According to LDA, CrMn₂Ni in Fm3̄m (remark: doubtful) has a DOS near EF (about ±0.2 eV) of 1.198 states/eV per atom, an average Fermi velocity of 1.831 10⁵ m/s, a spin polarization near EF of -57.10 % and a maximum local spin moment of 1.944 μB. According to HSE06, Sr₂Cu₆Sn in C2/m has a DOS near EF (about ±0.2 eV) of 0.308 states/eV per atom. According to BEEF-vdW, SrCd₂YTe₄ in P2/m has a DOS near EF (about ±0.2 eV) of 0.504 states/eV per atom. According to PBEsol, Y₂Au₆Al in C2/m (remark: doubtful: it relaxed to a cell whose proportions differ from the given one's by over 8%) has a DOS near EF (about ±0.2 eV) of 0.390 states/eV per atom. According to r²SCAN, Cu₅AuSn₂ in Amm2 has a DOS near EF (about ±0.2 eV) of 0.248 states/eV per atom. At the WC level, SrNi₂P₂ in I4/mmm shows a DOS near EF (about ±0.2 eV) of 0.631 states/eV per atom. At the LDA level, TaVGe in Imma shows a DOS near EF (about ±0.2 eV) of 0.750 states/eV per atom. According to LAK, TiNbSn2As2 in P4mm (+3% biaxial strain in the (001) plane) has a DOS near EF (about ±0.2 eV) of 0.368 states/eV per atom.